{"compound": "interface of InAs with In₀.₄₃₇₅Al₀.₃₇₅Ga₀.₁₈₇₅As, pseudomorphic on InP(001)", "method": "HSE06 + spin-orbit coupling", "conduction-band edge of In₀.₄₃₇₅Al₀.₃₇₅Ga₀.₁₈₇₅As above that of InAs [eV]": 0.558, "valence-band edge of InAs above that of In₀.₄₃₇₅Al₀.₃₇₅Ga₀.₁₈₇₅As [eV]": 0.323, "computed bandgap of InAs [eV]": 0.319, "computed bandgap of In₀.₄₃₇₅Al₀.₃₇₅Ga₀.₁₈₇₅As [eV]": 1.20}
{"compound": "Cu₃ScSe₃", "space_group": "#148", "method": "r²SCAN", "elastic shear modulus [GPa]": 33, "Young's modulus of elasticity [GPa]": 86}